Formula & Symmetry & System & Functional & Result \\
\hline
intermetallic Ni$_{4}$AuCuSn$_{2}$ & #166 & -0.75% uniaxial strain along [11-20] & LDA & DOS within ~0.2 eV of E$_{F}$ 0.479 states/eV per atom; E(ε) − E(0) 0.094 meV atom⁻¹; axial stress under uniaxial loading (tensile positive) -0.214 GPa \\
PdRh3 & Pm-3m & - & WC & DOS within ~0.2 eV of E$_{F}$ 1.881 states/eV per atom \\